HSE run on Ba2IrPtSe6 (Fm-3m, no. 225), pressure: 2 GPa finished: DOS within ~0.2 eV of E_F = 0.723 states/eV per atom
MS2 run on Cs2SiH6 (Fm-3m, no. 225), -2% strain applied along the [001] axis finished: calculated minimum direct band gap = 3.354 eV
MACE-MPA-0 (machine-learned potential) run on IrCoIn2 (P4/mmm) finished: ΔH_f = 0.0 eV/atom
GGA-PBEsol run on Ba3CaHf2O8 (P-3m1, no. 164) finished: lowest optical phonon frequency at Γ (imaginary shown as negative) = -116.5 cm^-1
HSE run on ScPt3Ge (P4mm, no. 99) finished: DOS within ~0.2 eV of E_F = 0.317 states/eV per atom, G_VRH = 50.61 GPa, Young's modulus E in the Hill approximation = 135.1 GPa, single-crystal elastic constant C11 = 202.0 GPa, single-crystal elastic constant C12 = 112.9 GPa, single-crystal elastic constant C13 = 92.89 GPa
GGA-PBEsol run on CsHfSb (P4/nmm, no. 129) finished: volume per atom = 43 A^3/atom
AM05 run on Mn3Si2 (R-3m, no. 166) finished: magnetic moment = 0.6 μ_B/atom
r²SCAN run on RbIr3O6 (C2/m, no. 12) finished: calculated band gap = 0.0 eV
MACE-MPA-0 (machine-learned potential) run on Zr2MoGe2 (P4/mbm, no. 127), +3% biaxial strain in (100), no Poisson relaxation finished: E(ε) − E(0) = 21.68 meV per atom, mean biaxial stress (tension positive) = 6.874 GPa
PBEsol+SOC run on UFe2Si2 (I4/mmm, no. 139) finished: magnetic moment = 0.0 μ_B/atom
r²SCAN run on Mn2Co4SiGe (P4/mmm, no. 123) finished: ΔH_f = -0.4 eV/atom
BEEF-vdW run on PuPd (Pnma, no. 62) finished: calculated band gap = 0.0 eV